{"compound": "CH2 adsorbed on the Pt(111) surface", "method": "rev-vdW-DF2", "shortest bond from adsorbate C to surface Pt [Å]": 2.04, "C-H bond length within the adsorbate [Å]": 1.10}